α-cristobalite SiO2(101) with 4.9 single silanols per nm², band of the Hf-O stretch of OH bonded to Hf (the higher in wavenumber of 2 such; one mode per cell) at the reacting site before the step Hf-O-H* + SiMe3(NMe2) → Hf-O-SiMe3* + HNMe2 (earlier: HfCl4 binds at O-H and loses Cl as HCl, then H2O replaces the grafted group's Cl with OH, releasing HCl (three times)), 1.6 nm² cell; PBEsol; ⟨d⟩ of the stretching bonds: 1.918 angstrom